Simulation summary

With PBE phonon scattering with HSE06-matched bands in an energy-diffusion equation, we obtain for a 0.6-µm-thick GaAs layer doped at 1 × 10¹⁵ cm⁻³ an electron drift velocity at breakdown of 0.511 10⁷ cm/s.
With VASP (HSE06, coarse mesh), we obtain for GaIn3As4 at +1.1% strain a log₁₀ C$_{n}$ (direct Auger) of -27.44 cm⁶/s, a log10 of the direct Auger recombination coefficient for holes of -27.41 cm⁶/s and a height of the lowest X or L valley of 0.663 eV.